First-principles data

1. Al(CH3)2Cl* → Al(CH3)Cl* + CH3* on F-precovered, Al-terminated Al3Ti(110) (15.0 F/nm²), 1.4 nm² surface supercell: optB88-vdW//rev-vdW-DF2 (remark: the same calculation in rev-vdW-DF2 missed its lab check on clean surfaces' barriers; the layer has a lower arrangement that the search missed; the barrier may be too high, as the path starts above the reactants' lowest state; the surface itself rearranges; the layer rearranges into a higher form than its reference, and a lower one may exist; may include a further rebuilding of the surface) transition-state energy referenced to the vapor-phase reactant 0.13 eV
2. amorphous GaZnO_x (Ga/Zn = 1/2), O atom (bonded to 1 Ga and 3 Zn; 2.97 Å from the defect) at an O vacancy (charge +2; the missing O was bonded to 1 Ga and 2 Zn; nearest metals Zn at 1.8 Å, Ga at 1.9 Å, Zn at 2.2 Å, Ga at 3.1 Å and Zn at 3.4 Å): LAK on r2SCAN geometries (remark: such values missed their lab check; a learned potential made the glass; includes a lasting rearrangement of the glass) oxygen-17 quadrupolar coupling C_Q 2.61 MHz
3. unsupported (100) nanosheet comprising 6 cationic layers of orthorhombic Pca21-ZrO2, polar axis c, 1×2 cell, bare, 1 La for Zr and 1 F for O per 51 Å² cell, dopants in the outermost cation layer: one-shot HSE06 on r2SCAN+rVV10 orbitals and geometries (remark: the same calculation in r2SCAN+rVV10 missed its lab check; the doped film is only metastable) energy of segregation from the slab's innermost layers (negative when energetically favourable) -2.067 eV per La
4. amorphous InGaO_x (In/Ga = 2/1), O atom (bonded to 3 In and 1 Ga; 3.32 Å from the defect) at interstitial H (charge -1; as H on metal; nearest metals Ga at 1.8 Å, In at 1.9 Å, Ga at 2.5 Å, Ga at 2.9 Å and Ga at 3.1 Å): LAK on r2SCAN geometries (remark: such values missed their lab check; a learned potential made the glass; usually not the lowest form at this charge) oxygen-17 quadrupolar coupling C_Q 3.51 MHz
5. substitutional Mn on the Ni site of the Σ9(221)[1-10] symmetric tilt grain boundary in CsCl-type NiAl, segregant areal density 1.35 nm^-2: PBEsol + Landauer transport (remark: the same calculation in r2SCAN missed its lab check on pure metals' clean boundaries; a lower structure may exist; what a magnetic solute adds depends strongly on the functional; may not be converged) impurity-induced excess boundary resistance (resistance × area) 0.010 fΩ m², RA 1.07 fΩ m², average reflection probability R 53.2 %, G/A (Landauer) 0.4980 ×10¹⁵ S/m²
6. V_O near the a-La2O3/a-HfO2 interface, at a depth of 5.7 Å in amorphous La2O3 from interface 1, 4-fold coordinated by La: HSE06 (remark: one site in one model; a metastable level; the glass itself may hold the carrier; a lower electronic state wasn't relaxed; not converged with the cell's size; this method missed its lab check; includes rebonding) charge transition level above the a-La2O3 VBM for -1 → 0, at the fixed geometry of the initial charge state 3.58 eV, lattice relaxation energy following the vertical -1 → 0 transition 0.52 eV, mass-weighted structural difference between the equilibrium geometries in charge states 0 and -1 16.3 amu^½ Å
7. perovskite CaTiO3 supercell of 8 formula units with 1 Ca replaced by Bi and another 1 by Li, lowest-energy configuration found, zero stress, space group Pm, pseudocubic axes with a ≤ b ≤ c: PBEsol (remark: not checked against measurements; the perovskite cell's tilts and polarity may come from its cation order; the cell is polar, so this may be a frozen ferroelectric's response; includes local shifts around the defects) ionic polarisation using formal charges 23.8 μC/cm2
8. clean InP(110) surface, W atom (in F5W; bonded to 5 F, and to P of the surface) of the adsorbed product of the step WF6 → WF5* + F*, 0.68 nm⁻² coverage: PBEsol ΔSCF on r2SCAN+rVV10 geometries (remark: not checked against measurements; the product may have lower forms; less sure, as electrons probably drifted into a level that the hole pulls down; less sure for a transition metal in a compound) W 4f7/2 core-level shift with respect to W bound to 6 F atoms in gaseous WF6 -5.35 eV
9. diamond cubic silicon (space group Fd-3m), pair made of nitrogen in an interstitial position and a substitutional antimony dopant, charge-state-specific ground-state geometry: r2SCAN (remark: one charge would lose its carrier to a band) double donor level (+/2+) above Ev -0.08 eV, pressure coefficient of ε(+2/+1) − EV -10 meV/GPa, pressure coefficient of EC − ε(+2/+1) -8 meV/GPa
10. the reaction I2* → 2 I* on N-terminated ε-TaN(10-11): r2SCAN+rVV10//rev-vdW-DF2 (remark: the same calculation in rev-vdW-DF2 missed its lab check; no saddle, as the path falls straight to the products; a reactant or product has no intact minimum) E_max(proposed path) − E(gas-phase reactant) -1.14 eV
11. rutile (titanium dioxide), technetium replacing titanium, charge +2, spin 1/2, about C2 symmetry, nucleus: O with 3 Ti at 1.90 to 2.04 Å, 3.57 Å from the atom with the most spin, mean of 2 alike: r2SCAN on HSE06 geometries Voronoi spin population of the atom 0.002 electrons
12. bare Rh(111), band of the N-N stretch of NH2 bonded to N and Rh (mixed with the wag of NH2 bonded to N and Rh; one mode per cell) at the reacting site after the step N2H4 → NHNH2* + H* (N2H4 dissociates at a bond to H), 1.0 nm² cell: r2SCAN+rVV10 (remark: such values missed their lab check in r2SCAN+rVV10; the product may have lower forms) wave number (harmonic) 915 cm-1, ω_harm (D in place of H) 905 cm-1
13. fluorinated m-HfO2(-111) at a coverage of 18.3 F atoms nm⁻², surface Hf atom (bonded to 3 O, 4 F and H; 2.2 Å below the adsorbate-free surface's top heavy atom) beside intact adsorbed Si2H6, 0.76 nm⁻² coverage: r2SCAN on r2SCAN+rVV10 geometries (remark: the surface is metastable, as it has a lower form; less sure, as electrons probably drifted into a level that the hole pulls down) atoms-in-molecules (AIM) charge on Hf with the core vacancy present and its charge counted 2.85 e
14. an As dangling bond (backed by one As, one Ga and one In) near the interface of Al2O3 on As-terminated In0.5Ga0.5As(001), 1.4 Å into the In0.5Ga0.5As from interface 2, the lower As-terminated (001) face of In0.5Ga0.5As against Al2O3, total charge 0, reaction: among the atoms of As-H + HF, a step that breaks As-H, As-H and Al-F and forms As-F and H-H: HSE06 (remark: one path at one site in one model; an end point may not be fully relaxed; the path dips below its end; not checked against measurements) relative energy of the final state (zero = neutral passivated site alone + HF gas) 0.73 eV
15. monoclinic (P21/c) Hf0.5Zr0.5O2 with Mg on 3.12% of the cation sites, compensating vacancies on 1.56% of the O sites and uncompensated vacancies on 1.56% of the O sites, stress-free, one quasi-random Zr16Hf15MgO62 cell: HSE06 (remark: not checked against measurements) ⟨ε^S⟩, static relative permittivity 17.9, mean optical dielectric constant 4.47, smallest principal static relative permittivity, strain-clamped 15.2, intermediate principal static dielectric constant at constant strain 18.5, largest eigenvalue of the static dielectric tensor at fixed strain 19.9
16. GaN (P63mc) at a doping level of 2.7×10²¹ cm⁻³ (6.25% substitution of Ga by Ti), neutral dopant array, unrelaxed cell (undoped r2SCAN lattice), site symmetry m, SOC off: HSE06 on r2SCAN geometries (remark: not checked against measurements; another form is close in energy, and other methods may prefer it) impurity scattering potential for electrons (rms matrix element times cell volume) at q = 0.61 Å⁻¹ and 1.21 eV from the conduction band edge 29 eV Å³
17. adsorbed-state conversion of Hf(NH)Cl4 into Hf(HCl)NCl3 on (100)-oriented HfN with hafnium/nitrogen surface termination: rev-vdW-DF2 (remark: this method missed its lab check; a lower path, on which other bonds change too, may exist; only an estimate, as no saddle converged) reaction barrier measured from the adsorbed reactant 3.69 eV
18. lateral Sn diffusion within the coincidence-lattice interface of Cu(111) on N-terminated TiN(111), near-coincidence 4:3 cell, rotated through 30°, TiN layer under -2.4% and -2.4% in-plane strain: RPBE (remark: the same calculation in r2SCAN missed its lab check; an idealized interface) migration energy of the Sn–vacancy pair on Cu sites along [-101] 0.76 eV, migration energy of the Sn–vacancy pair on Cu sites along [1-21] 0.76 eV
19. rutile SnO2 (space group P42/mnm), Ni on Sn's site, charge -1, spin 3/2, about D2h symmetry, nucleus: O with 1 Ni at 2.03 Å and 2 Sn at 2.03 to 2.04 Å, 2.03 Å from the atom with the most spin, mean of 4 alike: HSE06 (remark: the ground state is unsure) PAW-sphere p spin population of the atom 0.097 electrons
20. Co(CH2CHCH2)(CO)3(ads) → Co(CH2CHCH)(CO)3(ads) + H(ads) on CoSi2(111) (Si termination, Si precoverage 16.1 nm⁻²), 1.49 nm² surface supercell: r2SCAN+rVV10//rev-vdW-DF2 (remark: the same calculation in rev-vdW-DF2 missed its lab check on clean surfaces' barriers; the barrier may be too low, as DFT didn't follow the whole path) reaction barrier measured from the adsorbed reactant 0.62 eV, transition-state energy referenced to the vapor-phase reactant -0.60 eV
21. (10-14) MgCl2, ligand transfer Cl* + SiI(CH3)3 → I* + SiCl(CH3)3, which hands I to a top Mg atom (originally bonded to 5 Cl), surface unit cell of 1.56 nm²: HSE06-D3(BJ)//r2SCAN+rVV10 (remark: not checked against measurements; includes a rearrangement after desorption) energy of the desorbed gaseous product relative to its adsorbed state 0.09 eV
22. β-Si3N4(0001) with 6.0 Cl and 6.0 NH per nm², etch step (*N)2(*NH)SiCl + Cl2(g) → (*N)(*NH)SiCl2 + *NCl (Cl2 breaking the Si-N back bond (to *N)), 1.50 nm² cell: rev-vdW-DF2//r2SCAN+rVV10 (remark: not checked against measurements) adsorption energy E_ads prior to reaction, with negative values for exothermic adsorption -0.16 eV, product energy with respect to the separated reactants 2.76 eV
23. an O vacancy near the interface of nitrided SiO2 on Si(001), 4.0 Å into the amorphous SiO2 from interface 1, at a site bonded to 2 Si: r2SCAN (remark: one site in one model; one charge is only metastable; the same calculation in HSE06 missed its lab check) Fermi energy relative to the Si VBM at which charge states +2 and +1 are equally stable -0.25 eV, Fermi energy relative to the Si VBM at which charge states +2 and 0 are equally stable -1.09 eV, Fermi energy relative to the Si VBM at which charge states +1 and 0 are equally stable -1.93 eV
24. H interstitial near where Al2SiO5 meets the (0001) face of GaN, 3.3 Å into amorphous Al2SiO5 from interface 2, N face (000-1) of GaN against Al2SiO5, bonded to 1 O at charge +1 and to 2 Al at charge -1: TASK (remark: one site in one model; one charge is only metastable; the same calculation in HSE06 missed its lab check) thermodynamic charge-state transition energy (+1/0) from the valence band top of GaN 4.43 eV